We ran r²SCAN+rVV10 on cubic Ag (111)/cubic Mg2Si (111) and found that its minimum atom–atom distance between film and substrate is 2.58 Å and its potential step due to the interface dipole is 1.45 eV.
We ran r²SCAN+rVV10 on cubic Pd (111)/rhombohedral ScCl3 (0001) and found that its minimum atom–atom distance between film and substrate is 2.64 Å and its potential step due to the interface dipole is 0.581 eV.
When cubic Al (100)/cubic MgO (100) is calculated with r²SCAN+rVV10, the minimum atom–atom distance between film and substrate is 1.85 Å and the potential step due to the interface dipole is 1.26 eV.
When tetragonal ZrH2 (101)/cubic AlAs (110) is calculated with r²SCAN+rVV10, the minimum atom–atom distance between film and substrate is 2.06 Å and the potential step due to the interface dipole is -0.499 eV.
We ran r²SCAN+rVV10 on orthorhombic HfSi2 (010)/monoclinic Lu2WO6 (001), lattice match 3 and found that its minimum atom–atom distance between film and substrate is 1.69 Å and its potential step due to the interface dipole is 0.511 eV.
When hexagonal Tc (10-11)/cubic LiZnN (110) is calculated with r²SCAN+rVV10, the minimum atom–atom distance between film and substrate is 1.96 Å and the potential step due to the interface dipole is 1.99 eV.
When rhombohedral PdCoO2 (0001)/tetragonal FeF2 (110) is calculated with r²SCAN+rVV10, the minimum atom–atom distance between film and substrate is 1.88 Å and the potential step due to the interface dipole is 3.20 eV.
When hexagonal C (0001)/tetragonal KAgO (110) is calculated with r²SCAN+rVV10, the minimum atom–atom distance between film and substrate is 3.18 Å and the potential step due to the interface dipole is 0.992 eV.
We ran r²SCAN+rVV10 on Fm-3m Pt(111) on Pnma CaH2(100) and found that its minimum atom–atom distance between film and substrate is 1.57 Å and its potential step due to the interface dipole is 2.22 eV.
When tetragonal In (001)/tetragonal Ba2ZrS4 (001) is calculated with r²SCAN+rVV10, the minimum atom–atom distance between film and substrate is 2.71 Å and the potential step due to the interface dipole is 0.856 eV.
When Fd-3m TiW(111) [bcc (111)] on C2/c CaGa4O7(20-1) is calculated with r²SCAN+rVV10, the minimum atom–atom distance between film and substrate is 1.95 Å and the potential step due to the interface dipole is 0.0808 eV.
When P63/mmc NbSe2(0001) on C2/m MnPS3(001) is calculated with r²SCAN+rVV10, the minimum atom–atom distance between film and substrate is 3.72 Å and the potential step due to the interface dipole is 0.389 eV.
When cubic TiC (100)/cubic LaP (100) is calculated with r²SCAN+rVV10, the minimum atom–atom distance between film and substrate is 1.86 Å and the potential step due to the interface dipole is 1.25 eV.
We ran r²SCAN+rVV10 on cubic Cu (110)/orthorhombic Sc2S3 (001) and found that its minimum atom–atom distance between film and substrate is 2.34 Å and its potential step due to the interface dipole is 0.119 eV.
When tetragonal Nb3Si2 (111)/cubic Ba2MgWO6 (111) is calculated with r²SCAN+rVV10, the minimum atom–atom distance between film and substrate is 1.81 Å and the potential step due to the interface dipole is 2.76 eV.
We ran r²SCAN+rVV10 on trigonal Ag2F (10-10)/tetragonal InGaP2 (100) [zincblende (110)] and found that its minimum atom–atom distance between film and substrate is 2.16 Å and its potential step due to the interface dipole is 0.0764 eV.